Calculated properties

compound, space group, system, functional, remark, result
AlN, -, "Zn_Al-V_Al associate, charge 0, spin 1, about Cs symmetry, nucleus: N with 3 Al at 1.89 Å, with the most spin", HSE, the ground state is unsure; may be spin-contaminated, a_iso(¹⁴N) 13.1 MHz; ¹⁴N dipolar HFCC A_dip (A∥ = A_iso + 2A_dip) 19.0 MHz; e²Qq/h (¹⁴N) 5.78 MHz; quadrupolar asymmetry parameter ηQ 0.00; Voronoi atomic spin population ρ 0.860 electrons; integrated s spin density inside the atomic PAW sphere 0.020 electrons
cubic Y2O3, Ia-3, "Ca on Y's site next to Si on Y's site, charge 0, on the Y site with 6 O at 2.25 to 2.33 Å, atom: Ca with 6 O at 2.26 to 2.78 Å, part of the defect", PBEsol ΔSCF on r2SCAN geometries, "such values missed their lab check, which had only other elements", Ca 2p core-level binding energy shift relative to substitutional Ca on the Y site in charge state -1 0.49 eV
bare α-Al2O3(0001), -, "reaction Ti(OiPr)4 → Ti(OiPr)3* + OiPr* (dissociative adsorption), simulation box cross-sectional area: 1.37 nm2", r2SCAN+rVV10, this method missed its lab check on barriers; no saddle was found; the barrier from the intact adsorbed state is unknown, forward barrier relative to the initial state of the path 0.00 eV
amorphous InGaZnO₄ quenched at 3 K/ps, -, "O atom (bonded to 3 In; 3.23 Å from the defect) at interstitial H (charge +1; as a hydroxyl; nearest metals Ga at 2.4 Å, Zn at 2.5 Å, In at 2.6 Å, In at 3.1 Å and Zn at 3.1 Å)", r²SCAN, "not checked against measurements; a learned potential made the glass; without the cell's charged background, about 0.2 eV higher per unit of positive charge; with the core hole its sign may differ", "initial-state oxygen 1s core-electron binding energy minus its mean value in the film without defects -0.30 eV; initial-state contribution to the O 1s binding energy shift, referenced to the same atom with no defect present -0.01 eV"
dissociation of adsorbed CH₃CH₂CH₂CH₂ into adsorbed CH₃CH₂CHCH₂ and H on Ir(100), -, -, RPBE//rev-vdW-DF2, -, activation barrier relative to the adsorbed reactant 0.31 eV
amorphous Ga-Zn-O with Ga:Zn = 1:1, -, "O atom (bonded to 1 Ga and 2 Zn; 3.45 Å from the defect) at an O vacancy (charge +2; the missing O was bonded to 2 Ga and 1 Zn; nearest metals Zn at 2.0 Å, Ga at 2.2 Å, Ga at 2.9 Å, Zn at 3.3 Å and Ga at 3.5 Å)", r²SCAN, such values missed their lab check; a learned potential made the glass, ¹⁷O NMR quadrupolar coupling parameter C_Q 4.12 MHz; ηQ 0.87
"thermal ALD of TiSi on Si-terminated TiSi(210) (axes b < c < a) from Ti(CH3)2Cp2, then SiH3CH3", -, "doses: 10 Pa for 2 s then 100 Pa for 10 s, with 5 s purges", a mean-field microkinetic model on rev-vdW-DF2 (worse than guessing on published processes), "this model missed its lab check; growth from the precursor alone may be false; the model has no sink for the precursor's carbon, so any that stays limits growth; no growth of TiSi, with solid SiC favoured; that may be false, as this functional puts deposition too far uphill; not yet steady", net per-cycle Si growth at 300 °C 0.0095 atoms/nm²; net per-cycle Ti growth at 300 °C 0.00 atoms/nm²
lone F atom on free-standing monolayer h-BN with a hexagonal hole made by removing the six atoms of one ring, -, -, RPBE-D3(0) on r2SCAN+rVV10 geometries, "r2SCAN+rVV10 missed the one such barrier measured; the top is no saddle, but the path's highest minimum; only between two bound sites, not for getting free; leaving the opening costs more; partly strain, at r2SCAN+rVV10's lattice constant", ΔE‡ for passage through the sheet (from the landing site) 0.00 eV
an extra O atom in amorphous VN, -, "begun with parallel moments, mean over cells, without zero-point energy", GGA-PBEsol, "not checked against measurements; a most stable site has a host atom moved to another place, and a lower one may have been missed; the glass itself settled at a site, which makes this unsure; the magnetic state may change with the impurity at a site; a learned potential made the glass", "E_sol (most stable site, per atom, vs. triplet O₂ gas) -3.34 eV"
niobium in place of an hafnium atom in amorphous Hf₄₁Si₁₁N₄₈, -, average over sites, RPBE on r2SCAN geometries, not checked against measurements; a learned potential made the glass, "ΔE_sub, reference: bulk Nb, bulk Hf 1.28 eV"
regular Hf atom (as a self-trapping site) near the interface of amorphous HfO2 on amorphous In3GaZn2O8, -, "4.0 Å from interface 2 in a-HfO₂, coordinated by 5 O", TASK, one site in one model; shallow levels aren't counted, Fermi-level-independent charge state in the band gap of amorphous In₃GaZn₂O₈ 0.00 e
gaseous GeMe3Et, -, name: ethyltrimethylgermane, CCSD(T)//ωB97X-D3(BJ), not checked against measurements, vertical ionization potential 9.74 eV; adiabatic IE 8.66 eV
cubic ZnS (F-43m) containing 8.0×10²⁰ cm⁻³ substitutional Al on Zn sites (3.12% site fraction), -, "non-SOC calculation, ordered array of neutral impurities, host at its undoped r2SCAN lattice constants", r²SCAN, not checked against measurements, "band velocity at EF normalised to the undoped value after correction for band folding by the dopant array 0.99; retained spectral weight (unfolded band, Fermi surface) 98 %; site-projected band weight on Al (Fermi surface) 2.1 %; fraction of the band on the replaced host atom prior to doping, at the Fermi surface 1.4 %"
InP, -, "point defect Nb_In, N↑ − N↓ equivalent to 0 μB at q = +2 and 1 μB at q = +1", HISS, such values missed their lab check, "vertical emission energy for recombination of a conduction band electron with the defect in charge state +2 1.33 eV; E_opt (vertical), hole photoionization to the valence band from charge +2 0.40 eV"
Si, -, "Pt_Si-Fᵢ associate, total magnetic moment 0 μB for q = +1 and 1 μB for q = 0, metastable configuration at q = 0", HISS, it has rearranged away from the named sites; such values missed their lab check, emission FWHM at 0 K for electron capture in charge state +1 0.08 eV; full width at half maximum of the emission band at 0 K for hole capture at charge 0 0.09 eV
one Ne guest atom on free-standing monolayer 1H-MoSe₂ in which one Se of the top face is swapped for O, -, physisorbed at its equilibrium site on the upper side, r2SCAN+rVV10, -, signed height above the sheet's mid-plane 3.97 Å; lateral offset from the center of the defect 0.07 Å; QTAIM charge of Ne -0.01 e; nearest-neighbour Ne(guest)–O(sheet) separation 2.87 Å; displacement of the most displaced sheet atom 0.01 Å; total spin moment Ms 0.00 μ_B